Calculated properties

[r²SCAN+D3(BJ)] monoclinic copper(II) fluoride, (010) surface, 11.6 Å thin film: average DOS within approximately ±0.2 eV of the Fermi level = 0.682 states/eV per atom
[DFT (PBE)] KSn3P3 (space group #62): a-axis lattice constant = 10.36 Å, cell parameter along the b axis = 4.006 Å, c-axis length = 19.88 Å, theoretical density = 3.932 g/cm^3, avg. NN distance rNN = 2.680 Å, average distance between Sn and its 3 nearest neighbours = 2.640 Å
[DFT (PBE)] C54 TiGe2 (space group Fddd), (001) surface, 11.0 Å film: avg. NN distance rNN = 2.640 Å, vertical distance between the film's topmost and bottommost nuclei = 9.092 Å, minimum nearest-neighbour distance = 2.581 Å
[rev-vdW-DF2] Hf3CN2 (space group #139), (110) surface, 6.9 Å thin film: average DOS within approximately ±0.2 eV of the Fermi level = 0.229 states/eV per atom